Calculations on tetragonal magnesium selenide (MgSe) in I4/m, #87 with r²SCAN+rVV10 yield a mean atoms-in-molecules (AIM) basin volume for Mg of 6.9 Å^3 and a mean atoms-in-molecules (AIM) basin volume for Se of 48.5 Å^3.

With r²SCAN, we obtain for tetragonal Cu$_2$MnSb in P4/mmm, #123 a V$_{zz}$(Cu) of -1.81 ×10²¹ V/m², a copper electric field gradient (EFG) asymmetry parameter of 0.16, a magnitude of the Cu quadrupole coupling constant of 9.62 MHz, a highest nuclear quadrupole resonance frequency of copper of 4.83 MHz, a V$_{zz}$(Mn) of -2.43 ×10²¹ V/m² and a manganese electric field gradient (EFG) asymmetry parameter of 0.00.

Calculations on tetragonal CuGa$_3$As$_2$Te$_2$ in P$\bar{4}$m2, #115 with r²SCAN+rVV10 yield an electron effective mass in the ab plane of 0.093 m_e and a m$_e$*[001] of 0.11 m_e.

With r²SCAN, we obtain for triclinic U$_3$O$_8$(OH)$_2$ in P$\bar{1}$, #2 a valence-band separation E$_{v1}$ − E$_{v2}$ of 0.09 eV.